Computed values

When cleavage fracture on a (111) plane decorated with Nb_Rh substitutional defects in rhodium metal (Rh) [Fm-3m] (Nb coverage 4.0 atoms nm⁻² or 1 per 4 primitive 1×1 cells, no net cell charge, cleavage through a 2.19 Å interlayer gap) is calculated with r²SCAN (remark: r2SCAN probably overstates the clean faces' magnetism), the largest site magnetic moment with the two halves pulled rigidly apart by 1.4 Å is 0.43 μB, the largest site magnetic moment with the two halves pulled rigidly apart by 2.2 Å is 0.52 μB and the largest magnetic moment on any atom after complete rigid separation is 0.49 μB.